DFT results

cubic Y2O3 in Ia-3, no. 206, iron replacing yttrium (Fe_Y), charge +1, spin 2, on the Y site with 6 O at a mean 2.28 Å, about Ci symmetry, nucleus: Y with 6 O at 2.23 to 2.33 Å, 4.01 Å from the atom with the most spin, mean of 2 alike by HSE06 (remark: hardly checked against measurements for such a metal; the isotropic part lacks core polarization) → ⁸⁹Y isotropic hyperfine coupling constant -0.45 MHz, axial component b of the ⁸⁹Y hyperfine tensor (where A∥ = a + 2b) -0.13 MHz